First-principles data

Calculations on CuInO (Cmme) (at a pressure of 3 GPa) with DFT-PBEsol yield a mean atomic volume of 15.3 A^3/atom. With PET-OMat-S (machine-learned potential), we obtain for ordered GaAs₀.₇₅P₀.₂₅ (Pmm2) a mean atomic volume of 23.0 A^3/atom.